{"formula": "amorphous B37H32N31 at 2.618 g/cm³", "xc": "r²SCAN", "remark": "a learned potential made the glass", "static dielectric constant": 8.14}
{"formula": "Si0.52Y0.38Ca0.1O1.24N0.31 glass", "xc": "r²SCAN+rVV10", "remark": "a learned potential made the glass", "ρ [g/cm^3]": 3.729, "modulus of elasticity [GPa]": 101, "avg. CN of cations": 5.11, "mean bond length [Å]": 2.071, "ΔEf [eV atom⁻¹]": -2.97}
{"formula": "SiO2–B2O3–GeO2 glass (66.7 mol% SiO2, 21.2 mol% B2O3, 12.1 mol% GeO2)", "xc": "r²SCAN with HSE06's shift", "remark": "a learned potential made the glass", "theoretical Eg (Tauc) [eV]": 6.31, "refractive index n at λ = 633 nm": 1.485}
{"formula": "amorphous Sb21Ge13Ag10Se56", "xc": "r²SCAN+rVV10", "remark": "a learned potential made the glass", "ρ [g/cm^3]": 5.284, "modulus of elasticity [GPa]": 22.6, "⟨CN⟩": 3.06, "mean bond length [Å]": 2.596, "ΔEf [eV atom⁻¹]": -0.167}